Computed values

r²SCAN predicts that Ga4Ni4Ca (P42/nmc) has a shortest Ni–Ga bond length of 2.37 Å and a shortest Ca–Ga bond length of 3.01 Å. r²SCAN gives Fe3RuRh12 (P4/mmm) a shortest Fe–Rh bond length of 2.64 Å, a nearest-neighbour Rh–Rh distance of 2.67 Å and a shortest Ru–Rh bond length of 2.67 Å.